optB88-vdW//r²SCAN+rVV10 run on amorphous Al2O3 surface with an OH density of 7.2 nm⁻², inhibitor layer of (diethylamino)trimethylsilane (bound by SiMe3(NEt2) + H* → SiC3H9* + C4H11N), supercell area of 1.11 nm² (remark: r2SCAN+rVV10 missed its lab check on layers' densities and losses; one patch of a glass that a learned potential made; the slab has a lower form; this layer may not form) finished: differential adsorption reaction energy per molecule, 0 → 0.9 molecules/nm² (negative = exothermic) = -1.17 eV, differential adsorption reaction energy per molecule, 0.9 → 1.8 molecules/nm² (negative = exothermic) = -1.21 eV, differential adsorption reaction energy per molecule, 1.8 → 2.7 molecules/nm² (negative = exothermic) = -1.09 eV, differential adsorption reaction energy per molecule, 2.7 → 3.6 molecules/nm² (negative = exothermic) = -0.40 eV
rev-vdW-DF2 run on bare Cu2O(111), ordered monolayer of the alcohol C10H5F17O (R-OH → RO* + H*, R = 1H,1H,2H,2H-perfluorodecyl, H* on a surface anion) (remark: not checked against measurements; a non-stoichiometric surface may be more stable; a small difference, which magnifies errors; at one density or more, protons moved, so the layer isn't quite the equation's product; at one density or more, includes a rearrangement of the surface) finished: ΔE per added molecule (2.15 → 3.23 molecules/nm², ΔE < 0 favorable) = -2.2 eV
r²SCAN+rVV10 on rev-vdW-DF2 geometries run on clean Mo(110) single-crystal surface, ordered monolayer of the thiol C11H24S (R-SH → RS* + ½ H2, R = undecyl) (remark: not checked against measurements; a small difference, which magnifies errors) finished: ΔE per added molecule (3.58 → 4.09 molecules/nm², ΔE < 0 favorable) = -3.4 eV, ΔE per added molecule (4.09 → 4.77 molecules/nm², ΔE < 0 favorable) = -3.3 eV
RPBE//r²SCAN+rVV10 run on clean (111) facet of Cu, inhibitor layer of ethanol (bound by EtOH → C2H5O* + ½ H2), supercell area of 1.48 nm² (remark: r2SCAN+rVV10 missed its lab check on layers' densities and losses) finished: differential adsorption reaction energy per molecule, 4 → 4.7 molecules/nm² (negative = exothermic) = 1.10 eV, differential adsorption reaction energy per molecule, 4.7 → 5.4 molecules/nm² (negative = exothermic) = 1.48 eV
BEEF-vdW on rev-vdW-DF2 geometries run on adsorbate-free monoclinic HfO2(001) surface, ordered monolayer of the thiol C11H24OS (R-SH → RS* + H*, R = 11-hydroxyundecyl, H* on a surface anion) (remark: not checked against measurements; a small difference, which magnifies errors; at one density or more, includes a rearrangement of the surface) finished: ΔE per added molecule (2.53 → 3.79 molecules/nm², ΔE < 0 favorable) = -1.5 eV
rev-vdW-DF2 run on α-quartz SiO2(0001) with 9.7 geminal silanols per nm², ordered monolayer of the silanetriol C10H7F17O3Si (O-H* + R-Si(OH)3 → O-Si(OH)2R* + H2O, R = 1H,1H,2H,2H-perfluorodecyl) (remark: not checked against measurements; the silanes aren't cross-linked; a small difference, which magnifies errors) finished: ΔE per added molecule (2.44 → 3.25 molecules/nm², ΔE < 0 favorable) = -0.2 eV
RPBE//r²SCAN+rVV10 run on bare TiN(100) surface, inhibitor layer of trimethoxy(propyl)silane (bound by Si(nPr)(OMe)3 → SiC5H13O2* + CH3O*), supercell area of 1.78 nm² (remark: r2SCAN+rVV10 missed its lab check on layers' densities and losses; its electronic state is in doubt) finished: differential adsorption reaction energy per molecule, 0 → 0.6 molecules/nm² (negative = exothermic) = 0.45 eV, differential adsorption reaction energy per molecule, 0.6 → 1.1 molecules/nm² (negative = exothermic) = 0.76 eV, differential adsorption reaction energy per molecule, 1.1 → 1.7 molecules/nm² (negative = exothermic) = 1.66 eV, differential adsorption reaction energy per molecule, 1.7 → 2.2 molecules/nm² (negative = exothermic) = 3.11 eV
rev-vdW-DF2 run on clean Co(0001) single-crystal surface, ordered monolayer of the phosphonic acid C11H25O4P (R-PO(OH)2 → RPO3H* + ½ H2, R = 11-hydroxyundecyl) (remark: not checked against measurements; a small difference, which magnifies errors) finished: ΔE per added molecule (3.17 → 3.81 molecules/nm², ΔE < 0 favorable) = -2.6 eV, ΔE per added molecule (3.81 → 4.76 molecules/nm², ΔE < 0 favorable) = -3.0 eV
BEEF-vdW on rev-vdW-DF2 geometries run on bare Au(111), ordered monolayer of the thiol C2H6S (R-SH → RS* + ½ H2, R = ethyl) (remark: not checked against measurements; without the metal adatoms that real thiolates bind; without the herringbone reconstruction; a small difference, which magnifies errors) finished: ΔE per added molecule (3.92 → 4.58 molecules/nm², ΔE < 0 favorable) = -0.3 eV, ΔE per added molecule (4.58 → 5.49 molecules/nm², ΔE < 0 favorable) = 0.9 eV
optB88-vdW//r²SCAN+rVV10 run on clean (0001) facet of Ru, inhibitor layer of trimethylamine (bound by NMe3 → C3H8N* + ½ H2), supercell area of 1.57 nm² (remark: r2SCAN+rVV10 missed its lab check on layers' densities and losses) finished: differential adsorption reaction energy per molecule, 0 → 0.6 molecules/nm² (negative = exothermic) = -1.06 eV, differential adsorption reaction energy per molecule, 0.6 → 1.3 molecules/nm² (negative = exothermic) = -0.91 eV, differential adsorption reaction energy per molecule, 1.3 → 1.9 molecules/nm² (negative = exothermic) = -0.84 eV, differential adsorption reaction energy per molecule, 1.9 → 2.5 molecules/nm² (negative = exothermic) = -0.67 eV, differential adsorption reaction energy per molecule, 2.5 → 3.2 molecules/nm² (negative = exothermic) = -0.14 eV
r²SCAN+rVV10 on rev-vdW-DF2 geometries run on clean (101) facet of anatase-phase TiO2, ordered monolayer of the amine C6H7N (R-NH2 → RNH2*, R = phenyl) (remark: not checked against measurements; a small difference, which magnifies errors) finished: ΔE per added molecule (2.58 → 3.45 molecules/nm², ΔE < 0 favorable) = -1.4 eV, ΔE per added molecule (3.45 → 5.17 molecules/nm², ΔE < 0 favorable) = -0.5 eV
r²SCAN+rVV10 on rev-vdW-DF2 geometries run on H-terminated Si(111) (one H per surface Si atom), ordered monolayer of the alkyne C6H10 (Si-H* + R-C≡CH → Si-CH=CHR*, R = butyl) (remark: not checked against measurements; a small difference, which magnifies errors) finished: ΔE per added molecule (3.13 → 3.91 molecules/nm², ΔE < 0 favorable) = -2.6 eV, ΔE per added molecule (3.91 → 5.21 molecules/nm², ΔE < 0 favorable) = -1.5 eV
RPBE//r²SCAN+rVV10 run on clean (110) facet of W, inhibitor layer of pyrrole (bound by pyrrole → C4H4N* + ½ H2), supercell area of 1.48 nm² (remark: r2SCAN+rVV10 missed its lab check on layers' densities and losses) finished: differential adsorption reaction energy per molecule, 0 → 0.7 molecules/nm² (negative = exothermic) = -0.54 eV, differential adsorption reaction energy per molecule, 0.7 → 1.3 molecules/nm² (negative = exothermic) = -0.51 eV, differential adsorption reaction energy per molecule, 1.3 → 2 molecules/nm² (negative = exothermic) = -0.24 eV, differential adsorption reaction energy per molecule, 2 → 2.7 molecules/nm² (negative = exothermic) = -0.03 eV, differential adsorption reaction energy per molecule, 2.7 → 3.4 molecules/nm² (negative = exothermic) = 0.94 eV, differential adsorption reaction energy per molecule, 3.4 → 4 molecules/nm² (negative = exothermic) = 0.84 eV
r²SCAN+rVV10 on rev-vdW-DF2 geometries run on adsorbate-free monoclinic WO3(001) surface, ordered monolayer of the thiol C11H22S (R-SH → RS* + H*, R = undec-10-enyl, H* on a surface anion) (remark: not checked against measurements; a small difference, which magnifies errors; at one density or more, protons moved, so the layer isn't quite the equation's product) finished: ΔE per added molecule (1.84 → 3.69 molecules/nm², ΔE < 0 favorable) = -1.8 eV
optB88-vdW on rev-vdW-DF2 geometries run on clean Rh(111) single-crystal surface, ordered monolayer of the thiol C4H10S (R-SH → RS* + ½ H2, R = butyl) (remark: not checked against measurements; a small difference, which magnifies errors) finished: ΔE per added molecule (4.02 → 4.60 molecules/nm², ΔE < 0 favorable) = -1.9 eV, ΔE per added molecule (4.60 → 5.36 molecules/nm², ΔE < 0 favorable) = -1.6 eV
r²SCAN+rVV10 on rev-vdW-DF2 geometries run on bare monoclinic ZrO2(-111), ordered monolayer of the thiol C11H24S (R-SH → RS* + H*, R = undecyl, H* on a surface anion) (remark: not checked against measurements; a small difference, which magnifies errors; at one density or more, protons moved, so the layer isn't quite the equation's product) finished: ΔE per added molecule (2.25 → 4.51 molecules/nm², ΔE < 0 favorable) = -1.7 eV
optB88-vdW//r²SCAN+rVV10 run on clean (111) facet of Pt, inhibitor layer of butylphosphonic acid (bound by BuPO3H2 → PC4H10O3* + ½ H2), supercell area of 1.67 nm² (remark: r2SCAN+rVV10 missed its lab check on layers' densities and losses; the full layer is bonded otherwise than a lone molecule) finished: differential adsorption reaction energy per molecule, 4.2 → 4.8 molecules/nm² (negative = exothermic) = -1.39 eV, differential adsorption reaction energy per molecule, 4.8 → 5.4 molecules/nm² (negative = exothermic) = 0.80 eV
rev-vdW-DF2//r²SCAN+rVV10 run on hydroxylated wurtzite ZnO(0001), with 5.6 bridging OH per nm², inhibitor layer of butanethiol (bound by BuSH + OH* → C4H9S* + H2O), 1.44 nm² cell (remark: r2SCAN+rVV10 missed its lab check on layers' densities and losses) finished: differential adsorption reaction energy per molecule, 4.2 → 4.9 molecules/nm² (negative = exothermic) = -1.08 eV, differential adsorption reaction energy per molecule, 4.9 → 5.5 molecules/nm² (negative = exothermic) = -0.84 eV
r²SCAN+rVV10 on rev-vdW-DF2 geometries run on bare GaN(10-10) surface, ordered monolayer of the thiol C8H18S (R-SH → RS* + H*, R = octyl, H* on a surface anion) (remark: not checked against measurements; a small difference, which magnifies errors) finished: ΔE per added molecule (2.43 → 3.04 molecules/nm², ΔE < 0 favorable) = -4.2 eV, ΔE per added molecule (3.04 → 4.06 molecules/nm², ΔE < 0 favorable) = -3.3 eV